First-principles data

transition-state theory on ωB97M-V//r2SCAN+rVV10 run on (110) face of silicon capped with chlorine atoms, reaction SiH4(g) + Cl* → SiH3* + HCl(g) (exchange with a surface group; the two bonds swap partners) at a surface Si atom, 1.25 nm² slab cell (remark: not checked against measurements; includes the strain of a crowded layer) finished: log10(rate/s⁻¹) per free site from the gas at 1 Torr, 400 °C = -24.6, log10(rate/s⁻¹) per free site from the gas at 1 Torr, 600 °C = -18.3, log10(rate/s⁻¹) per free site from the gas at 1 Torr, 800 °C = -14.3, log10(rate/s⁻¹) per free site from the gas at 1 Torr, 1000 °C = -11.6
scalar-relativistic MP2 run on an isolated pair of neutral Sc and Mn atoms, lowest electronic state found, spin-unrestricted (remark: unlike r2SCAN's) finished: Nα − Nβ at R = 1.3 Å = 0.00, Nα − Nβ at R = 2 Å = 0.00